DFT results

crystal, space group, method, total magnetic moment per atom [μ_B/atom]
CoRu₃Al₄, I4/mmm, DFT-r2SCAN, 0.00
Tl₂PuF₆, P4₂/mnm, DFT-r2SCAN, 0.44
NaCr₅S₈, Cm, DFT-r2SCAN, 0.21
C22H24Cl4Cu2N6S2, P-1, r2SCAN+rVV10, 0.00